Calculated properties

| Crystal | Case | Functional | Remark | Result |
|---|---|---|---|---|
| vacant O site in low-density amorphous InGaZnO4 (mass density 4.75 g/cm³) | structure 6, 168 atoms per cell | r2SCAN meta-GGA | a learned potential made the glass; not checked against measurements | mean energy over all O sites, relative to the most stable form found (charge +2, each only locally relaxed) 1.93 eV; standard deviation of the energy over all O sites (charge +2, each only locally relaxed) 0.70 eV |
| interstitial H in amorphous Ga2O3 | 180-atom sample no. 8 | r2SCAN meta-GGA | a learned potential made the glass; not checked against measurements | mean energy over all O sites, relative to the most stable form found (charge +1) 0.85 eV; standard deviation of the energy over all O sites (charge +1) 0.36 eV |